Calculated properties

Zr2Al [P63/mmc], on the lattice of Ti2Al
functional: HSE
DOS near EF (about ±0.2 eV): 0.628 states/eV per atom

rhombohedral zirconium diselenide [#160]
functional: GFN1-xTB (tight binding)
remark: doubtful: it relaxed to a cell whose proportions differ from the given one's by over 8%
DOS near EF (about ±0.2 eV): 1.322 states/eV per atom
avg. Fermi velocity vF: 0.419 10⁵ m/s

tetragonal Ti₃WRu₂ [#123]
functional: r2SCAN+SOC
DOS near EF (about ±0.2 eV): 0.558 states/eV per atom

hexagonal AgZr₃ [#187]
functional: HISS+SOC
DOS near EF (about ±0.2 eV): 0.839 states/eV per atom
avg. Fermi velocity vF: 3.551 10⁵ m/s